Simulation summary

When a Cd-for-In substitution in InZnLa [P6_3mc] (1 of 8 replaced) is calculated with r²SCAN, the DOS near EF (about ±0.4 eV) is 0.524 states/eV per atom.

We ran PBEsol on the ZrBaN2(100) surface [P4/nmm] (10.3 Å thick film) and found that its EA is 1.39 eV.

We ran r²SCAN on a Si-for-Al substitution in Al3U [Pm-3m] (1 of 24 replaced) (remark: not the ground state; doubtful) and found that its total magnetic moment per cell is 20.78 Bohr magnetons.

When a neutral I vacancy (site 2 of 4) in TlAlI4 [P21/c] (24-atom cell) is calculated with LDA, the total magnetic moment per cell is 1 Bohr magnetons and the largest single-site spin moment (m_max) is 0.688 Bohr magnetons.